Calculated properties

Task: estimate the r²SCAN on r²SCAN+rVV10 geometries result for adsorbed atomic Br on 1 ML H(fcc)/Ru(0001) (adsorbate coverage of 0.99 per nm²) (remark: a bond of the surface opens).
Answer: work function with the adsorbate 4.87 eV

Task: estimate the ωB97M-V//ωB97X-D3(BJ) result for the reactant complex of the gas-phase ligand exchange SiH3N(CH3)2 + Zn(C2H5)2 → SiH2(CH2CH3)(N(CH3)2) + ZnH(C2H5) (2S+1 = 1) (remark: not checked against measurements).
Answer: enthalpy at 298 K relative to the separated reactants -31.6 kJ/mol

Q: What does r²SCAN+rVV10 give for an antiparallel HfSe2 bilayer undergoing an interlayer translation from the AbC AcB to the AbC BaC registry (-2% in-plane biaxial strain, sites labeled bottom to top, uppercase for anions and lowercase for cations) (remark: not checked against measurements)?
A: The peak interlayer shear stress is 253 MPa, the 2D elastic constant C11 of one layer is 89.0 N/m and the 2D elastic constant C12 of one layer is 19.3 N/m.

Q: What does ωB97M-V//ωB97X-D3(BJ) give for I loss from ZrI4⁺ to give ZrI3⁺ in the gas phase (remark: not checked against measurements; includes a large, rough spin-orbit shift)?
A: The dissociation energy at 0 K is 1.46 eV.

Q: What does r²SCAN+rVV10//rev-vdW-DF2 give for the reaction IrF6(g) + 3 HCOOH(g) → Ir(s) + 3 CO2(g) + 6 HF(g) (remark: this method missed its lab check, putting depositions too far uphill)?
A: The electronic reaction energy is -5.69 eV, the reaction free energy with each gas at 1 bar (200 °C) is -9.04 eV, the reaction free energy with each gas at 1 bar (300 °C) is -9.69 eV and the reaction free energy with each gas at 1 bar (400 °C) is -10.35 eV.

Task: estimate the PBEsol result for wurtzite-structure ZnO with 16.7% of its cation sites occupied by Cd (0 GPa, Zn40Cd8O48 quasirandom supercell, single configuration, one polar domain) (remark: not checked against measurements; the gap is narrow, which makes responses unsure).
Answer: elastic constant C11 187 GPa, elastic constant C12 119 GPa, elastic constant C13 106 GPa, elastic constant C33 193 GPa and elastic constant C44 32 GPa

Task: estimate the ωB97M(2)//PBE0-D3(BJ) result for the gas-phase reaction [In(OSiMe3)3]2 → 2 In(OSiMe3)3 (remark: not checked against measurements).
Answer: dissociation enthalpy at 298 K 259.5 kJ/mol

Task: estimate the ωB97M-V//ωB97X-D3(BJ) result for gaseous AlCl2(hfac) (name: dichloro(hexafluoroacetylacetonato)aluminium).
Answer: change in the cation's energy on relaxing from the neutral's geometry -0.49 eV and change in the anion's energy on relaxing from the neutral's geometry -0.52 eV

Task: estimate the scalar-relativistic ωB97M-V result for an isolated system of one neutral germanium atom and one neutral palladium atom (lowest-energy state found, with respect to the isolated atoms) (remark: not checked against measurements).
Answer: interaction energy (0.7 Å apart) 674.2 eV, interaction energy (0.8 Å apart) 413.2 eV, interaction energy (0.9 Å apart) 259.7 eV, interaction energy (1 Å apart) 164.0 eV, interaction energy (1.1 Å apart) 102.0 eV and interaction energy (1.2 Å apart) 62.43 eV

Q: What does r2SCAN give for a Ga dangling bond (backed by three As) with added OH near the interface of Al2O3 on In0.5Ga0.5As(110) (0.8 Å deep in In0.5Ga0.5As from interface 2, the bottom (110) face of In0.5Ga0.5As in contact with Al2O3) (remark: one site in one model; the site was built around H, so may be tight; a lower structure may be missing; the passivant also bonds to other atoms; includes a wider rearrangement of the stack; not checked against measurements)?
A: The binding energy (positive if bound) relative to a free OH radical (charge 0 before and after) is 5.39 eV, the binding energy (positive if bound) relative to a free OH radical (Fermi level at the VBM of In0.5Ga0.5As) is 4.48 eV, the binding energy (positive if bound) relative to a free OH radical (Fermi level at mid-gap of In0.5Ga0.5As) is 4.57 eV and the binding energy (positive if bound) relative to a free OH radical (Fermi level at the CBM of In0.5Ga0.5As) is 4.67 eV.

Task: estimate the r²SCAN + Boltzmann transport with a constant mean free path result for tetragonal Pt5GaP (P4/mmm, No. 123) (r2SCAN-optimized geometry) (remark: not checked against measurements; the lattice has imaginary phonons at 295 K in one or more functionals).
Answer: transverse orbital magnetoresistance Δρ/ρ (averaged over three axes, with field times mean free path at 100 T nm) 1.3 %, transverse orbital magnetoresistance Δρ/ρ (averaged over three axes, with field times mean free path at 1000 T nm) 45 %, longitudinal orbital magnetoresistance Δρ/ρ (averaged over three axes, with field times mean free path at 100 T nm) 0.40 % and longitudinal orbital magnetoresistance Δρ/ρ (averaged over three axes, with field times mean free path at 1000 T nm) 9.3 %

Task: estimate the scalar-relativistic r²SCAN result for an isolated pair of neutral He atoms (lowest electronic state found).
Answer: energy of the next electron configuration found above the lowest (0.15 Å apart) 0.88 eV, energy of the next electron configuration found above the lowest (0.2 Å apart) 0.32 eV, energy of the next electron configuration found above the lowest (0.35 Å apart) 0.08 eV and energy of the next electron configuration found above the lowest (0.4 Å apart) 0.86 eV